Simulation summary

| Formula | System | Functional | Remark | H binding energy relative to interstitial H 5.0 Å into a-InGaZnO4, positive if bound, E_F at the VBM of a-InGaZnO4 [eV] | Hydrogen binding energy with respect to interstitial H 5.0 Å into amorphous InGaZnO4 (positive = bound), Fermi level in the middle of the amorphous InGaZnO4 band gap [eV] |
|---|---|---|---|---|---|
| C on O's site with added H near the interface of amorphous SiO2 on amorphous InGaZnO4 (model 2) | 3.4 Å into the amorphous InGaZnO4 from interface 2 | HSE06 | one site in one model; includes a wider rearrangement of the stack; an unsure charge correction; its depth differs with its charge; the passivant doesn't stay bonded at the defect; not checked against measurements | 0.11 | 0.11 |